Simulation summary

Q: What does PBEsol give for Zr3InN in Pm-3m?
A: The cell volume per atom is 17.8 Å³/atom.

Task: estimate the r2SCAN+rVV10 result for AgCsSe in Cmcm.
Answer: cell volume per atom 34.9 Å³/atom

Q: What does HSE06 with spin-orbit coupling give for BiIPbTe₂ in P2₁/m?
A: The energy gap Eg from HSE06 with spin-orbit interaction is 0.28 eV, the E_inv (HSE06, negative for inverted bands) is -0.31 eV and the HSE06 topologically non-trivial gap is 0.28 eV.

Task: estimate the r²SCAN result for N₄Sr₂Y₃ in R3̄m (spin-orbit: if heavy).
Answer: electrical resistivity due to phonon scattering at room temperature in the direction of highest conductivity (r²SCAN plus any spin-orbit coupling correction) 4.93 uOhm cm, ρ_max/ρ_min over directions (r2SCAN, SOC-corrected where applicable) 360.92, phonon contribution to the resistivity at 77 K from Ziman's formula with the r2SCAN functional and any spin-orbit coupling (SOC) correction 0.78 uOhm cm, r2SCAN phonon-limited temperature coefficient of resistivity α at room temperature with any correction for spin-orbit coupling 0.414 % per K, Drude momentum relaxation time of electrons at room temperature in r2SCAN, with any spin-orbit coupling correction included 193.6 fs and ħω_p (r2SCAN, incl. any SOC correction) 1.85 eV

Q: What does r2SCAN+U give for Co₂La₃NbO₉ in P2₁/c?
A: The maximum on-site magnetic moment is 2.57 μ_B, the magnetization is 0.00 T and the ferromagnetic stabilization energy relative to the lowest competing magnetic order is -38 meV per magnetic atom.

Task: estimate the r2SCAN+U+rVV10 result for beta-O₅V₂.
Answer: G 48 GPa and Young's modulus E 116 GPa

Q: What does HSE06 give for BiO₄Sc in P2/c?
A: The heat of formation is -1.97 eV per atom.

Q: What does r²SCAN give for the (0001) facet of Au₃Hg in P6₃/mmc?
A: The γ_surf is 0.65 J/m².